DFT results

compound, system, functional, effective coordination of Sc atoms, mean bond length around Sc [Å], effective coordination of Hf atoms, mean bond length around Hf [Å], effective coordination of Zr atoms, mean bond length around Zr [Å]
monoclinic (P21/c) Hf0.5Zr0.5O2 with Sc on 6.25% of the cation sites and compensating vacancies on 1.56% of the O sites, "clamped to the polar phase's (001) plane at +2% biaxial strain, in its own lowest orientation, one quasi-random Hf15Zr15Sc2O63 cell", r2SCAN+rVV10, 6.2, 2.128, 6.6, 2.123, 6.6, 2.136